First-principles data

We ran HSE06 on a neutral Ca vacancy (15-fold site) in Ca2GaAl2 in C2/m (30-atom cell, from the pure elements) (remark: doubtful: it includes the strain energy of another functional's geometry) and found that its formation energy is 2.51 eV.
When the (10-11) surface plane of Mo3N2 in R-3m (7.3 Å thick layer) is calculated with r2SCAN+rVV10, the surface energy is 3.04 J/m².
We ran HSE06 on A15 IrTi3 in Pm-3n and found that its density of states within about 0.4 eV of the Fermi level is 0.884 states/eV per atom.
When Si_Ge in CoIrFe4Ge2 in P-4m2 (site fraction 1/8) is calculated with PBEsol, the substitution energy is -0.91 eV.